Calculated properties

We ran r²SCAN-D4//PBE0-D3(BJ) on the gas-phase reaction Hf(SiCl3)Cl3 → HfCl3 + SiCl3 (remark: not checked against measurements) and found that its BDE at 298 K is 244.3 kJ mol⁻¹. We ran r²SCAN-D4//PBE0-D3(BJ) on the gas-phase reaction B(NH2)2(NMe2) → B(NH2)(NMe2) + NH2 (remark: not checked against measurements) and found that its BDE at 298 K is 481.8 kJ mol⁻¹.